DFT results

According to r²SCAN+rVV10, a 2-atom Mg cluster on bare NiSi(010), in the setting Pnma, whose b is the shortest axis (lowest flat-lying form) (remark: the thin slab distorts; the surface is metastable, as it has a lower form) has a min. d(Mg–Mg), intracluster of 3.22 Å, a shortest bond length to surface Ni of 2.51 Å, a Bader net charge on the supported cluster (positive = electron-deficient) of 2.89 e, a μ_spin(cluster), Hirshfeld of 0.0 μB and an adhesion energy relative to the free cluster frozen in its supported geometry (positive = bound) of 5.23 eV. At the DFT (PBEsol) level, a 4-atom Mg cluster on bare β-Mo2N(001) (energetically preferred flat adsorption geometry) shows a min. d(Mg–Mg), intracluster of 3.13 Å, a shortest bond length to surface N of 2.11 Å, a Bader net charge on the supported cluster (positive = electron-deficient) of 3.98 e, a μ_spin(cluster), Hirshfeld of 0.0 μB and an adhesion energy relative to the free cluster frozen in its supported geometry (positive = bound) of 7.95 eV.